{"formula": "cyclo[C(CHCH3)CHCHCHCH] adsorbed on Al/Ni-terminated NiAl(110) precovered with 2.1 I per nm²", "case": "lateral cell area: 0.94 nm²", "xc": "rev-vdW-DF2", "total net Bader charge summed over the adsorbate atoms [e]": -1.29, "adsorption-induced work function change [eV]": -0.45, "highest harmonic vibrational frequency of the adsorbate [cm⁻¹]": 3108}
{"formula": "acac/Ir(211)", "case": "1.09 nm² cell, acac: acetylacetonate", "xc": "optB88-vdW//rev-vdW-DF2", "remark": "not checked against measurements; a forced packing, past saturation", "integral formation energy per adsorbate at 4.6 nm⁻² coverage, vs. CH4(g), H2O(g) and H2(g) [eV]": 4.62}
{"formula": "a-InGaZnO (In:Ga:Zn = 3:1:2)", "case": "In atom (bonded to 6 O; 3.81 Å from the defect) at an O vacancy holding one H (charge +1; as H on metal; the missing O was bonded to 2 In, 1 Ga and 1 Zn; nearest metals In at 2.0 Å, In at 2.2 Å, Ga at 2.3 Å, Zn at 2.9 Å and Ga at 3.3 Å)", "xc": "DFT (r2SCAN)", "remark": "such values missed their lab check, which had only other elements; a learned potential made the glass", "¹¹⁵In NMR quadrupolar coupling parameter C_Q [MHz]": 396, "EFG asymmetry parameter η": 0.73}
{"formula": "polar o-HfO2 co-doped on the cation sublattice with In (12.5%) and Nb (12.5%)", "case": "zero stress, one Hf24In4Nb4O64 special quasirandom structure (SQS)", "xc": "DFT-PBEsol", "mean static dielectric constant at fixed strain": 24.6, "clamped static relative permittivity along a (long axis)": 21.8, "static dielectric constant along b at fixed strain": 26.9, "clamped static relative permittivity along the polar axis c": 24.9}
{"formula": "gas-phase reaction Al(C2H5)2F → AlH(C2H5)F + C2H4", "xc": "transition-state theory on CCSD(T)//PBE0-D3(BJ) with Lindemann falloff", "remark": "the same calculation in ωB97M-V missed its lab check on main-group rates", "log10 of the rate constant in s⁻¹ at 300 °C in 100 Pa of N2": -1.0}
{"formula": "4H-SiC", "sg": "P63mc", "case": "interstitial Pt, net spin 1 μB at charge -1 and 0 μB at charge -2", "xc": "HSE06 + one-dimensional multiphonon theory", "remark": "such values missed their lab check badly, and real capture can be far faster", "direct multiphonon-emission cross section for conduction-band electron capture at 300 K, q = -1 [cm²]": 1.5e-17, "direct multiphonon-emission cross section for conduction-band electron capture at 150 K, q = -1 [cm²]": 2.3e-18, "direct multiphonon-emission cross section for conduction-band electron capture at 450 K, q = -1 [cm²]": 3.5e-17, "direct multiphonon rate coefficient for electron capture at T = 300 K into the defect with initial charge q = -1 [cm³/s]": 2.9e-10, "local Arrhenius activation energy of the electron-capture cross-section σ_n at about 300 K, trap charge -1 before capture [eV]": 0.06}
{"formula": "Te-doped InP (F-43m, 3.1×10²⁰ cm⁻³, 1.56% of P sites substituted)", "case": "without spin-orbit coupling, r2SCAN+rVV10 cell size and shape kept as before doping, periodically spaced neutral dopants", "xc": "LAK on r²SCAN geometries", "remark": "the same calculation in HSE06 missed its lab check", "theoretical doping-induced change in the separation of the host-like conduction and valence band edges [eV]": 0.003}
{"formula": "Y_Al at the 180° domain wall parallel to (21-30) in hexagonal wurtzite AlN", "case": "kinked IDB*, kink spacing 2½ cells, migrating by kink motion, charge state 0, one defect per 82 Å² of wall", "xc": "r²SCAN on r²SCAN+rVV10 geometries", "remark": "not checked against measurements", "defect binding energy at the domain wall, where positive values favour binding [eV]": 0.062, "energy difference between the two domains (absolute value) [eV]": 0.000}
{"formula": "polar Pca2₁ phase of Hf0.5Zr0.5O2 with 18.8 cat.% Ce", "case": "zero stress, single Hf13Zr13Ce6O64 SQS, single domain, axis 1 ∥ long axis, axis 3 ∥ P (fluorite reference)", "xc": "hybrid DFT (HSE06)", "remark": "not checked against measurements", "piezoelectric coefficient d33 [pm/V]": -1.5, "piezoelectric coefficient d31 [pm/V]": -3.4, "piezoelectric coefficient d32 [pm/V]": -1.9, "piezoelectric coefficient d15 [pm/V]": -3.1, "piezoelectric coefficient d24 [pm/V]": 7.5, "d33,f of a substrate-clamped film along the c axis [pm/V]": -3.09}
{"formula": "SiO2(101) (α-cristobalite, 4.9 single silanols/nm²)", "case": "band of the Zr-O stretch of O bonded to Hf and Zr (mixed with the skeletal bend at Hf bonded to five O; skeletal bend at Zr bonded to three Cl and two O; one mode per cell) at the reacting site after the step Hf-O-H* + ZrCl4 → Hf-O-ZrCl3* + HCl (earlier: HfCl4 binds at O-H and loses Cl as HCl, then H2O replaces the grafted group's Cl with OH, releasing HCl (three times)), A_cell = 1.6 nm²", "xc": "r²SCAN+rVV10", "remark": "the product may have lower forms", "mean internuclear distance r of the bonds taking part in the stretch [Å]": 1.948, "k_∥ (Cartesian, interatomic, along the bond) [eV/Å²]": 16.5}
{"formula": "amorphous Si3N4 film surface (4.3 NH2/nm² and 4.3 NH/nm²) against amorphous SiO2 film surface (4.1 OH/nm²)", "case": "initial uptake of dimethylbis(methylcyclopentadienyl)hafnium with no inhibitor, P_prec = 10 Pa", "xc": "transition-state theory on r²SCAN+rVV10 (no better than guessing on published processes)", "remark": "this method missed its lab check on sticking probabilities; first steps on ideal surfaces, not a film's selectivity; one patch of a glass that a learned potential made; the slab has a lower form; this approach missed its lab check on selectivity", "log10 of the uptake selectivity for Si3N4 over SiO2 (ratio of rates) at 150 °C": -8.4, "log10 of the uptake selectivity for Si3N4 over SiO2 (ratio of rates) at 250 °C": -7.0, "log10 of the uptake selectivity for Si3N4 over SiO2 (ratio of rates) at 350 °C": -6.1}
{"formula": "*CH3CH(CH3)NC(CH3)NC(CH3)CH3 + *O → *CH3CH(CH3)NC(CH3)NC(CH2)CH3 + *OH on Cu(111)", "xc": "rev-vdW-DF2", "breaking C-H bond distance at the TS [Å]": 1.29, "H···O distance in the TS geometry (bond making) [Å]": 1.35, "modulus of the imaginary harmonic frequency of the transition structure on a rigid slab [cm⁻¹]": 915, "net charge on the adsorbate at the saddle point (Bader partitioning) [e]": -1.00, "ZPE correction to E_a,fwd [eV]": -0.11}